Computed values

We ran PBEsol ΔSCF on r²SCAN+rVV10 geometries on an N atom (bonded to 2 C and Ta; one of 5 alike) of intact adsorbed Ta(NMe2)5 on hydroxylated monoclinic HfO₂(1̄11) surface (2.3 terminal OH/nm², 2.3 bridging OH/nm²) (surface coverage 0.76 nm⁻²) (remark: not checked against measurements; at best metastable, as a reacted form is lower) and found that its core-level N 1s binding-energy shift (relative to N bonded to 2 C and Ta in gaseous Ta(NMe2)5, 1.45, 1.45 and 2.04 Å from its heavy neighbours) is -0.68 eV.

We ran r²SCAN ΔSCF on r²SCAN+rVV10 geometries on an N atom (in C8H25N4Sn; bonded to H, 2 C and Sn) of reacted Sn(NMe2)4 (turned into C8H25N4Sn (with H from the slab, on O)) on amorphous SiO2 with 4.1 OH per nm² (coverage 0.69 per nm²) (remark: not checked against measurements; one small patch, and a learned potential made the glass; the surface is metastable, as it has a lower form; other products may be lower) and found that its core-level N 1s binding-energy shift (relative to N bonded to 2 C and Sn in gaseous Sn(NMe2)4) is 2.45 eV, its initial-state part of the N 1s shift (relative to N bonded to 2 C and Sn in gaseous Sn(NMe2)4) is 2.67 eV and its final-state (screening) part of the N 1s shift (relative to N bonded to 2 C and Sn in gaseous Sn(NMe2)4) is -0.22 eV.

When an N atom (bonded to 4 Ga at 1.94 to 1.96 Å; 6.2 Å into the GaN from the interface at the N face (000-1) of GaN) in a stack of Al₂O₃/GaN(0001) interface is calculated with HSE06 ΔSCF (remark: atoms' shifts narrowly missed their lab check; one small model of the interface; the glass has partly ordered), the core-level N 1s binding-energy shift (relative to the mean line inside the GaN) is 0.00 eV.

We ran r²SCAN ΔSCF on r²SCAN+rVV10 geometries on an N atom (in C6H16HfN2; bonded to 2 C and Hf; one of 2 alike) of the adsorbed product of the step O-H* + O-Hf(NEtMe)3* → (O)2Hf(NEtMe)2* + HNEtMe (earlier: Hf(NEtMe)4 binds at O-H and loses NEtMe as HNEtMe) on Si(100)-(2×1), with one OH and one H on each dimer, and every OH on the same side of the row (coverage 0.85 per nm²) (remark: not checked against measurements; the product may have lower forms) and found that its core-level N 1s binding-energy shift (relative to N bonded to 2 C and Hf in gaseous Hf(NEtMe)4) is -0.46 eV, its initial-state part of the N 1s shift (relative to N bonded to 2 C and Hf in gaseous Hf(NEtMe)4) is 0.51 eV and its final-state (screening) part of the N 1s shift (relative to N bonded to 2 C and Hf in gaseous Hf(NEtMe)4) is -0.97 eV.

We ran r²SCAN ΔSCF on HSE06 geometries on an N atom (bonded to 1 H at 1.02 Å and 2 Si at 1.69 to 1.71 Å; 5.0 Å into the amorphous Si3N4 from the interface) in a stack of Si3N4 on GaN(1-100) (remark: atoms' shifts narrowly missed their lab check; one small model of the interface; includes this model's interface dipole) and found that its core-level N 1s binding-energy shift (relative to the mean line inside the GaN) is 0.16 eV.

When Sn on Si's site in beta-Si3N4 (P63/m) (charge -2, atom: N with 2 Si at 1.68 Å and 1 Sn at 2.12 Å, 2.0 Å from the defect) is calculated with r²SCAN ΔSCF (remark: such values missed their lab check), the core-level N 1s binding-energy shift (relative to the same site in the perfect crystal) is -2.32 eV, the core-level N 1s binding-energy shift (relative to the mean over N's sites in the perfect crystal) is -2.22 eV, the initial-state part of the N 1s shift (relative to the same site in the perfect crystal) is -1.98 eV and the final-state (screening) part of the N 1s shift (relative to the same site in the perfect crystal) is -0.34 eV.

We ran RPBE ΔSCF on r²SCAN+rVV10 geometries on an N atom (in C2H6NSn; bonded to 2 C and Sn) of reacted Sn(NMe2)4 (split into C2H6NSn (on Si and Ti), 2 × C2H6N (on Ti) and C2H6N (on Si)) on bare TiSi₂ (001) substrate (C54 phase) (surface coverage 0.64 nm⁻²) (remark: not checked against measurements; the thin slab distorts; the surface is metastable, as it has a lower form; other products may be lower) and found that its core-level N 1s binding-energy shift (relative to N bonded to 2 C and Sn in gaseous Sn(NMe2)4, after adding the adsorbate-free surface's work function) is -1.89 eV.

We ran PBEsol ΔSCF on r²SCAN+rVV10 geometries on an N atom (bonded to 2 C and Sn) of intact adsorbed Sn(NMe2)4 on amorphous InGaZnO₄ with 6.9 OH groups/nm² (surface coverage 0.86 nm⁻²) (remark: not checked against measurements; one small patch, and a learned potential made the glass; the surface is metastable, as it has a lower form; at best metastable, as a reacted form is lower) and found that its core-level N 1s binding-energy shift (relative to N bonded to 2 C and Sn in gaseous Sn(NMe2)4) is -0.40 eV.